Relaxed structures from a DFT study of AlEt3 adsorbed on bare AlN(10-10)

They can include metastable forms and reference structures, such as a clean host or a free molecule. Learned potentials proposed many of the starting structures, and made any amorphous part.

A slab (Al49C6H15N48), relaxed in r2SCAN+rVV10 with the first 48 atoms held:
118
Lattice="10.556 0 0 -4.6852 8.7729 0 0 0 30" pbc="T T F"
N 8.3 0.931 5.001
N 0.482 2.393 5
N 3.22 3.856 5
N 5.958 5.318 5
N -1.861 6.78 5
N 0.877 8.242 5
Al 1.306 0.851 5.201
Al 4.044 2.313 5.201
Al 6.782 3.775 5.202
Al -1.037 5.237 5.201
Al 1.701 6.699 5.201
Al 4.439 8.161 5.201
Al 6.656 0.716 5.763
N 3.024 0.928 5.84
Al -1.162 2.178 5.763
N 5.762 2.39 5.841
Al 1.576 3.64 5.763
N -2.057 3.853 5.841
Al 4.313 5.102 5.763
N 0.681 5.315 5.84
Al -3.505 6.564 5.763
N 3.419 6.777 5.84
Al -0.767 8.026 5.763
N -4.399 8.239 5.84
N 6.92 0.221 7.64
N -0.898 1.683 7.64
N 1.84 3.146 7.64
N 4.577 4.608 7.64
N -3.241 6.07 7.64
N -0.503 7.532 7.64
Al -0.009 0.019 7.68
Al 2.728 1.482 7.68
Al 5.466 2.944 7.681
Al -2.352 4.406 7.681
Al 0.386 5.868 7.68
Al 3.123 7.33 7.68
Al 5.277 0.003 8.512
N 1.644 0.218 8.535
Al 8.015 1.465 8.512
N 4.381 1.681 8.535
Al 0.197 2.927 8.512
N 7.119 3.143 8.536
Al 2.934 4.389 8.512
N -0.699 4.605 8.535
Al 5.673 5.851 8.512
N 2.038 6.067 8.535
Al -2.146 7.314 8.512
N 4.777 7.529 8.535
Al 1.365 0.741 10.33
N 8.292 0.943 10.318
Al 4.11 2.192 10.343
N 0.471 2.417 10.32
Al 6.839 3.665 10.345
N 3.215 3.871 10.321
Al -0.975 5.125 10.343
N 5.947 5.343 10.331
Al 1.76 6.59 10.347
N -1.869 6.796 10.317
Al 4.502 8.039 10.342
N 0.86 8.265 10.336
Al 6.645 0.752 11.19
N 3.001 0.942 11.211
Al 9.365 2.215 11.167
N 5.75 2.415 11.216
Al 1.561 3.688 11.169
N -2.072 3.88 11.211
Al 4.294 5.132 11.193
N 0.665 5.346 11.22
Al -3.504 6.596 11.2
N 3.407 6.799 11.218
Al -0.798 8.041 11.206
N -4.399 8.265 11.207
N 6.952 0.201 13.031
Al 2.765 1.462 13.031
N -0.883 1.66 12.99
N 1.853 3.124 12.996
N 4.58 4.575 13.038
N -3.22 6.072 13.019
N -0.527 7.514 13.043
Al 5.857 8.751 13.025
Al 5.496 2.905 13.09
Al 8.21 4.382 13.078
Al 0.398 5.852 13.098
Al 3.146 7.285 13.091
Al 5.226 0.1 13.64
Al 0.124 3.064 13.592
Al 7.979 1.576 13.728
Al 2.864 4.49 13.72
Al 5.63 5.947 13.666
N 4.394 1.642 13.829
N 4.807 7.5 13.835
N 1.629 0.247 13.883
N 7.135 3.125 13.857
N -0.699 4.594 13.856
N 2.045 6.051 13.868
Al -2.179 7.339 13.927
H 8.706 0.39 15.327
H 3.381 3.186 15.391
Al 1.528 0.373 15.733
H 7.598 4.932 15.745
H 9.202 2.032 15.966
H -1.19 6.578 16.034
C -2.215 6.975 15.974
H 1.764 3.542 16.131
H 6.316 6.118 16.083
C 9.053 0.971 16.207
C 2.76 3.116 16.306
C 7.359 5.837 16.308
C 10.331 0.264 16.695
H 3.779 1.269 16.661
C 2.744 1.627 16.697
H -2.186 7.667 16.841
H 5.387 7.982 16.842
H 8.238 0.935 16.936
H 3.244 3.756 17.05
H 7.363 5.567 17.367
H -0.002 0.651 17.698
H 2.443 1.565 17.753

A slab (Al49C6H15N48), relaxed in r2SCAN+rVV10 with the first 48 atoms held:
118
Lattice="10.556 0 0 -4.6852 8.7729 0 0 0 30" pbc="T T F"
N 8.3 0.931 5.001
N 0.482 2.393 5
N 3.22 3.856 5
N 5.958 5.318 5
N -1.861 6.78 5
N 0.877 8.242 5
Al 1.306 0.851 5.201
Al 4.044 2.313 5.201
Al 6.782 3.775 5.202
Al -1.037 5.237 5.201
Al 1.701 6.699 5.201
Al 4.439 8.161 5.201
Al 6.656 0.716 5.763
N 3.024 0.928 5.84
Al -1.162 2.178 5.763
N 5.762 2.39 5.841
Al 1.576 3.64 5.763
N -2.057 3.853 5.841
Al 4.313 5.102 5.763
N 0.681 5.315 5.84
Al -3.505 6.564 5.763
N 3.419 6.777 5.84
Al -0.767 8.026 5.763
N -4.399 8.239 5.84
N 6.92 0.221 7.64
N -0.898 1.683 7.64
N 1.84 3.146 7.64
N 4.577 4.608 7.64
N -3.241 6.07 7.64
N -0.503 7.532 7.64
Al -0.009 0.019 7.68
Al 2.728 1.482 7.68
Al 5.466 2.944 7.681
Al -2.352 4.406 7.681
Al 0.386 5.868 7.68
Al 3.123 7.33 7.68
Al 5.277 0.003 8.512
N 1.644 0.218 8.535
Al 8.015 1.465 8.512
N 4.381 1.681 8.535
Al 0.197 2.927 8.512
N 7.119 3.143 8.536
Al 2.934 4.389 8.512
N -0.699 4.605 8.535
Al 5.673 5.851 8.512
N 2.038 6.067 8.535
Al -2.146 7.314 8.512
N 4.777 7.529 8.535
Al 1.364 0.743 10.343
N 8.294 0.949 10.316
Al 4.107 2.194 10.342
N 0.466 2.418 10.333
Al 6.841 3.665 10.333
N 3.21 3.87 10.323
Al -0.971 5.114 10.347
N 5.943 5.338 10.321
Al 1.76 6.586 10.346
N -1.868 6.793 10.32
Al 4.498 8.048 10.342
N 0.871 8.268 10.329
Al 6.661 0.75 11.199
N 3.01 0.952 11.212
Al 9.366 2.198 11.204
N 5.762 2.417 11.21
Al 1.562 3.675 11.195
N 8.474 3.869 11.22
Al 4.284 5.14 11.177
N 0.67 5.337 11.218
Al -3.525 6.604 11.165
N 3.402 6.805 11.215
Al -0.785 8.059 11.174
N -4.413 8.267 11.212
N 6.946 0.223 13.026
N 9.645 1.67 13.027
Al 5.464 2.903 13.032
N 1.865 3.128 13.042
N 4.593 4.587 13.005
N 7.326 6.042 12.999
N -0.494 7.495 13.013
Al 0.001 0.002 13.08
Al 2.746 1.444 13.085
Al -2.32 4.379 13.054
Al 0.413 5.824 13.095
Al 3.131 7.305 13.088
Al 5.229 0.099 13.632
Al 5.602 5.989 13.622
Al 0.139 3.026 13.67
Al 2.895 4.502 13.738
Al -2.212 7.425 13.653
N 4.408 1.644 13.82
N -0.693 4.574 13.845
N 4.781 7.524 13.849
N 1.651 0.198 13.85
Al 8.005 1.488 13.918
N 7.099 3.154 13.899
N 2.051 6.052 13.866
H 3.621 3.282 15.337
H -0.141 0.916 15.778
Al 6.999 3.178 15.768
H 7.07 6.275 15.833
H 8.124 0.138 15.906
C 8.261 1.229 15.962
H 4.213 4.841 16.071
H -0.581 2.579 16.254
C 4.001 3.78 16.253
H -1.514 4.7 16.287
C 9.719 1.516 16.372
H 4.935 1.914 16.715
C 5.235 2.968 16.688
C 8.064 4.524 16.742
H 7.602 1.452 16.824
C 7.293 5.851 16.828
H 3.182 3.748 16.978
H 6.324 5.74 17.323
H -0.638 1.274 17.419
H -2.721 6.64 17.361
H 5.452 3.24 17.732
H 8.251 4.17 17.765

A slab (Al49C6H15N48), relaxed in r2SCAN+rVV10 with the first 48 atoms held:
118
Lattice="10.556 0 0 -4.6852 8.7729 0 0 0 30" pbc="T T F"
N 8.3 0.931 5.001
N 0.482 2.393 5
N 3.22 3.856 5
N 5.958 5.318 5
N -1.861 6.78 5
N 0.877 8.242 5
Al 1.306 0.851 5.201
Al 4.044 2.313 5.201
Al 6.782 3.775 5.202
Al -1.037 5.237 5.201
Al 1.701 6.699 5.201
Al 4.439 8.161 5.201
Al 6.656 0.716 5.763
N 3.024 0.928 5.84
Al -1.162 2.178 5.763
N 5.762 2.39 5.841
Al 1.576 3.64 5.763
N -2.057 3.853 5.841
Al 4.313 5.102 5.763
N 0.681 5.315 5.84
Al -3.505 6.564 5.763
N 3.419 6.777 5.84
Al -0.767 8.026 5.763
N -4.399 8.239 5.84
N 6.92 0.221 7.64
N -0.898 1.683 7.64
N 1.84 3.146 7.64
N 4.577 4.608 7.64
N -3.241 6.07 7.64
N -0.503 7.532 7.64
Al -0.009 0.019 7.68
Al 2.728 1.482 7.68
Al 5.466 2.944 7.681
Al -2.352 4.406 7.681
Al 0.386 5.868 7.68
Al 3.123 7.33 7.68
Al 5.277 0.003 8.512
N 1.644 0.218 8.535
Al 8.015 1.465 8.512
N 4.381 1.681 8.535
Al 0.197 2.927 8.512
N 7.119 3.143 8.536
Al 2.934 4.389 8.512
N -0.699 4.605 8.535
Al 5.673 5.851 8.512
N 2.038 6.067 8.535
Al -2.146 7.314 8.512
N 4.777 7.529 8.535
Al 1.366 0.737 10.333
N 8.291 0.95 10.33
N 0.472 2.411 10.319
Al 6.838 3.662 10.346
N 3.213 3.873 10.33
Al -0.978 5.124 10.341
N 5.953 5.344 10.33
Al 1.761 6.587 10.337
N -1.871 6.797 10.317
Al 4.503 8.044 10.345
N 0.863 8.263 10.317
Al 4.104 2.194 10.35
Al 6.63 0.748 11.182
N 2.995 0.947 11.227
Al -1.18 2.221 11.178
N 5.746 2.415 11.221
Al 1.556 3.669 11.178
N 8.482 3.879 11.214
Al 4.303 5.14 11.188
N 0.673 5.333 11.201
Al -3.506 6.598 11.208
N 3.402 6.8 11.207
Al -0.791 8.054 11.182
N -4.398 8.268 11.214
N 6.922 0.196 13.024
N -0.87 1.671 13.018
N 1.841 3.11 13.026
N 4.601 4.592 13.035
Al 0.407 5.842 13.049
N -3.22 6.068 13.039
N -0.48 7.521 12.973
Al 5.863 8.751 13.042
Al 2.747 1.442 13.073
Al 5.48 2.906 13.1
Al 8.21 4.381 13.083
Al 3.137 7.295 13.074
Al 7.959 1.575 13.641
Al 2.877 4.496 13.646
Al 5.21 0.103 13.694
Al 0.126 3.07 13.7
Al 5.622 5.977 13.715
N -0.701 4.622 13.837
N 2.048 6.039 13.847
Al -2.091 7.316 13.846
N 4.776 7.528 13.814
N 1.638 0.168 13.918
N 4.376 1.659 13.855
N 7.134 3.117 13.86
H 0.708 7.38 15.424
H 0.204 2.229 15.577
H 6.524 5.833 15.606
H -1.31 6.146 15.683
Al -3.048 8.742 15.795
C -1.438 7.223 15.891
H 4.646 0.161 16.023
H 2.944 2.136 16.108
C -0.036 7.838 16.104
H 1.028 3.655 16.269
H 5.082 8.192 16.339
C 0.838 2.588 16.43
H 4.914 5.85 16.392
C 5.941 6.222 16.474
C 2.08 1.708 16.63
C 6.023 7.746 16.673
H -1.944 7.173 16.867
H 0.374 7.615 17.093
H 0.132 2.513 17.26
H 6.412 5.669 17.291
H 2.329 1.684 17.694
H 6.083 7.939 17.753

A slab (Al49C6H15N48), relaxed in r2SCAN+rVV10 with the first 48 atoms held:
118
Lattice="10.556 0 0 -4.6852 8.7729 0 0 0 30" pbc="T T F"
N 8.3 0.931 5.001
N 0.482 2.393 5
N 3.22 3.856 5
N 5.958 5.318 5
N -1.861 6.78 5
N 0.877 8.242 5
Al 1.306 0.851 5.201
Al 4.044 2.313 5.201
Al 6.782 3.775 5.202
Al -1.037 5.237 5.201
Al 1.701 6.699 5.201
Al 4.439 8.161 5.201
Al 6.656 0.716 5.763
N 3.024 0.928 5.84
Al -1.162 2.178 5.763
N 5.762 2.39 5.841
Al 1.576 3.64 5.763
N -2.057 3.853 5.841
Al 4.313 5.102 5.763
N 0.681 5.315 5.84
Al -3.505 6.564 5.763
N 3.419 6.777 5.84
Al -0.767 8.026 5.763
N -4.399 8.239 5.84
N 6.92 0.221 7.64
N -0.898 1.683 7.64
N 1.84 3.146 7.64
N 4.577 4.608 7.64
N -3.241 6.07 7.64
N -0.503 7.532 7.64
Al -0.009 0.019 7.68
Al 2.728 1.482 7.68
Al 5.466 2.944 7.681
Al -2.352 4.406 7.681
Al 0.386 5.868 7.68
Al 3.123 7.33 7.68
Al 5.277 0.003 8.512
N 1.644 0.218 8.535
Al 8.015 1.465 8.512
N 4.381 1.681 8.535
Al 0.197 2.927 8.512
N 7.119 3.143 8.536
Al 2.934 4.389 8.512
N -0.699 4.605 8.535
Al 5.673 5.851 8.512
N 2.038 6.067 8.535
Al -2.146 7.314 8.512
N 4.777 7.529 8.535
Al 1.374 0.749 10.345
N 8.282 0.942 10.307
N 0.465 2.413 10.325
Al 6.831 3.657 10.317
N 3.2 3.868 10.339
Al -0.966 5.132 10.318
N 5.949 5.339 10.32
N -1.861 6.806 10.326
Al 4.489 8.048 10.339
N 0.864 8.266 10.327
Al 4.122 2.199 10.37
Al 1.754 6.585 10.351
N 8.492 3.859 11.137
Al -3.53 6.633 11.15
Al 6.65 0.753 11.206
N 3.017 0.961 11.233
Al 9.369 2.17 11.205
Al 1.538 3.659 11.21
Al 4.297 5.126 11.179
N 0.649 5.335 11.24
N 3.404 6.787 11.214
Al -0.777 8.069 11.21
N -4.418 8.277 11.196
N 5.781 2.439 11.264
Al 8.198 4.403 12.861
N 6.908 0.21 12.985
N 9.624 1.65 13.005
N 4.622 4.566 13.034
N -3.232 6.065 12.971
Al -0.003 0.01 13.064
Al 2.76 1.465 13.108
N 1.808 3.126 13.061
Al 0.386 5.833 13.098
Al 3.116 7.307 13.072
N -0.496 7.516 13.068
Al 5.568 2.912 13.16
Al 5.604 5.992 13.61
Al 5.242 0.119 13.747
Al 2.886 4.483 13.656
Al -2.224 7.439 13.707
Al 0.113 2.934 13.816
N -0.791 4.581 13.846
N 4.776 7.518 13.825
N 1.64 0.222 13.852
N 4.415 1.693 13.875
N 2.043 6.023 13.852
Al 7.995 1.389 13.975
N 7.309 3.197 13.992
Al -1.859 3.847 15.265
H 1.738 7.814 15.434
H 0.391 1.783 15.499
H -3.233 6.842 15.742
H -1.424 6.757 15.726
H 5.562 0.609 15.848
C 7.75 0.745 15.879
C -0.187 2.636 15.931
H 1.148 4.399 16.015
C 1.751 8.733 16.049
H 8.581 0.1 16.182
C -2.341 6.542 16.311
H 7.716 1.572 16.603
H -0.754 2.051 16.66
C 0.809 3.572 16.652
C -2.393 5.064 16.727
H 1.694 3.031 16.997
H 7.16 4.833 17.099
H -2.31 7.25 17.145
H 1.574 8.366 17.067
H 0.352 4.039 17.525
H -1.725 4.92 17.581
